DFT results

the elementary step NH₂* → NH* + H* at the Al/Sc-terminated (111) surface of Al₃Sc was studied in optB88-vdW//rev-vdW-DF2 (remark: the same calculation in rev-vdW-DF2 missed its lab check), where its forward barrier Ea,fwd, referenced to the adsorbed reactant equals 0.99 eV. the reaction RuCp(CO)2* → Ru(CO)2* + (Cp)* on Ru(10-15) was studied in RPBE//rev-vdW-DF2, where its forward barrier Ea,fwd, referenced to the adsorbed reactant equals 0.40 eV. the reaction Co(CH2CHCH2)(CO)3* → Co(CH2CHCH2)(CO)2* + CO* on Co/Si-terminated CoSi(100) was studied in rev-vdW-DF2 (remark: this method missed its lab check), where its forward barrier Ea,fwd, referenced to the adsorbed reactant equals 0.36 eV and its saddle-point energy with respect to the gaseous reactant equals -1.65 eV. Within RPBE//rev-vdW-DF2, the reaction AlH(CH3)2* → AlH(CH3)* + CH3* on Al/Ni-terminated NiAl(110) is found to have a forward barrier Ea,fwd, referenced to the adsorbed reactant of 0.53 eV and a saddle-point energy with respect to the gaseous reactant of -0.54 eV. Within rev-vdW-DF2, the reaction CH3CH2CH2* → CH3CH2CH* + H* on N-terminated ε-TaN(10-11) (remark: this method missed its lab check) is found to have a forward barrier Ea,fwd, referenced to the adsorbed reactant of 0.82 eV. the conversion of Al(CH₃CH(CH₂)CH₃)F(ad) to AlF(ad) + CH₃CH(CH₂)CH₃(ad) on the mixed Al/Ir termination of IrAl(110) was studied in optB88-vdW//rev-vdW-DF2 (remark: the same calculation in rev-vdW-DF2 missed its lab check), where its forward barrier Ea,fwd, referenced to the adsorbed reactant equals 0.80 eV. Within RPBE//rev-vdW-DF2, the elementary step CH₃CHCH₂N(CH₃)CH₃* → CH₃CHCHN(CH₃)CH₃* + H* at the Ni/Si-terminated (111) surface of NiSi (remark: the barrier may be too low, as DFT didn't follow the whole path) is found to have a forward barrier Ea,fwd, referenced to the adsorbed reactant of 1.03 eV. the reaction Ti(N(CH3)2)2* → Ti(CH3NCH2)(N(CH3)2)* + H* on N/Ti-terminated TiN(100) was studied in optB88-vdW//rev-vdW-DF2 (remark: the same calculation in rev-vdW-DF2 missed its lab check; the barrier may be too low, as DFT didn't follow the whole path; the top lies below the separated reactants or products), where its forward barrier Ea,fwd, referenced to the adsorbed reactant equals 0.46 eV. the reaction CH3* → CH2* + H* on Si/Ti-terminated C54-TiSi2(131) (axes a < b < c) was studied in r²SCAN+rVV10//rev-vdW-DF2 (remark: the same calculation in rev-vdW-DF2 missed its lab check), where its forward barrier Ea,fwd, referenced to the adsorbed reactant equals 0.84 eV. Within r²SCAN+rVV10//rev-vdW-DF2, the reaction Mo((CH3)3CN)2(N(CH3)2)2* → Mo((CH3)3CN)2(N(CH3)2)* + N(CH3)2* on Mo(110) precovered with 4.6 NH per nm² (supercell area of 1.75 nm²) (remark: the same calculation in rev-vdW-DF2 missed its lab check on clean surfaces' barriers) is found to have a forward barrier Ea,fwd, referenced to the adsorbed reactant of 0.44 eV, a saddle-point energy with respect to the gaseous reactant of -3.54 eV and a coverage-induced shift of the transition-state energy from its clean-surface value, both relative to the gas phase of 1.00 eV. Within RPBE//rev-vdW-DF2, the reaction Ir(MeCp)(chd)* → Ir(cyclo[CH2CHCHCHCHCH])(MeCp)* + H* on Ir(111) precovered with 7.4 O per nm² (1.61 nm² cell, chd: 1,3-cyclohexadiene) (remark: an adsorbed state may be short-lived; the reactant is unbound in this method, so this means little) is found to have a forward barrier Ea,fwd, referenced to the adsorbed reactant of 0.10 eV. Within r²SCAN+rVV10//rev-vdW-DF2, transfer of the cyclo-CH₂CHCHCHCHCH ligand from the Rh adatom of Rh(cyclo-CH₂CHCHCHCHCH)* to the Rh(111) surface (remark: the same calculation in rev-vdW-DF2 missed its lab check; DFT didn't follow the whole path; the slab's lower magnetic state isn't used) is found to have a forward barrier Ea,fwd, referenced to the adsorbed reactant of 0.88 eV. Within optB88-vdW//rev-vdW-DF2, the elementary step CH₂OH* → HCHO* + H* on the Ru/Si-terminated (110) surface of RuSi in the CsCl structure type (remark: the same calculation in rev-vdW-DF2 missed its lab check) is found to have a forward barrier Ea,fwd, referenced to the adsorbed reactant of 0.64 eV. Within optB88-vdW//rev-vdW-DF2, the reaction Al(Me-amd)I* → Al(Me-amd)* + I* on Al-terminated θ-CuAl2(001) (Me-amd: N,N'-dimethylacetamidinate) (remark: the same calculation in rev-vdW-DF2 missed its lab check) is found to have a forward barrier Ea,fwd, referenced to the adsorbed reactant of 0.53 eV. Within optB88-vdW//rev-vdW-DF2, the surface reaction SiI₃CH₂CHCH₂(a) → CH₂CHCH₂(a) + SiI₃(a) on Si-terminated MnP-structured RhSi(011) (axes b < a < c) (remark: the same calculation in rev-vdW-DF2 missed its lab check; a reactant or product has no intact minimum) is found to have a forward barrier Ea,fwd, referenced to the adsorbed reactant of 0.91 eV and a saddle-point energy with respect to the gaseous reactant of -0.68 eV. Within optB88-vdW//rev-vdW-DF2, the reaction CH3C(O)CHC(O)CHO* → CH3C(O)CHC(O)CO* + H* on Cu(111) (remark: the same calculation in rev-vdW-DF2 missed its lab check) is found to have a forward barrier Ea,fwd, referenced to the adsorbed reactant of 0.92 eV. the reaction cyclo[C(CH2CH3)CH2CH2CH2CH2]* → cyclo[C(CH2CH3)CH2CH2CH2CH]* + H* on Si-terminated NiSi2(111) was studied in r²SCAN+rVV10//rev-vdW-DF2 (remark: the same calculation in rev-vdW-DF2 missed its lab check), where its forward barrier Ea,fwd, referenced to the adsorbed reactant equals 1.56 eV. the reaction star-C4* → CCC* + C* on Si-terminated tetragonal WSi2(112) (star-C4: three bare carbon atoms around a fourth) was studied in rev-vdW-DF2 (remark: this method missed its lab check; the surface itself rearranges), where its forward barrier Ea,fwd, referenced to the adsorbed reactant equals 0.80 eV. Within RPBE//rev-vdW-DF2, the bond scission of adsorbed NH₂NH that gives NHNH* and H* on tungsten (110) is found to have a forward barrier Ea,fwd, referenced to the adsorbed reactant of 1.08 eV. Within r²SCAN+rVV10//rev-vdW-DF2, the TiH(CH₃)Cl₂* → Ti(CH₃)Cl₂* + H* step on the Al-terminated γ-TiAl(110) slab (remark: the same calculation in rev-vdW-DF2 missed its lab check; the slab's lower magnetic state isn't used) is found to have a forward barrier Ea,fwd, referenced to the adsorbed reactant of 0.53 eV. Within rev-vdW-DF2, the reaction RuF5* → RuF4* + F* on Al-terminated RuAl(100) (remark: this method missed its lab check; it probably has a faster way to split) is found to have a forward barrier Ea,fwd, referenced to the adsorbed reactant of 0.65 eV and a saddle-point energy with respect to the gaseous reactant of -8.28 eV. MoOI₄* → MoI₄* + O* on the Si-terminated tetragonal MoSi₂(112) surface was studied in optB88-vdW//rev-vdW-DF2 (remark: the same calculation in rev-vdW-DF2 missed its lab check; the surface itself rearranges; an earlier saddle may be higher), where its forward barrier Ea,fwd, referenced to the adsorbed reactant equals 0.24 eV. Within rev-vdW-DF2, the splitting of surface-bound HCl into adsorbed chlorine and hydrogen atoms on Al/Co-terminated CoAl(110) (remark: this method missed its lab check; the saddle is mainly another motion than the bond's breaking) is found to have a forward barrier Ea,fwd, referenced to the adsorbed reactant of 0.02 eV and a saddle-point energy with respect to the gaseous reactant of -0.24 eV. the fragmentation of adsorbed CH₂NH₂ into CH₂ and NH₂ adspecies on Al-terminated Al₃Ti(110) was studied in RPBE//rev-vdW-DF2, where its forward barrier Ea,fwd, referenced to the adsorbed reactant equals 1.46 eV.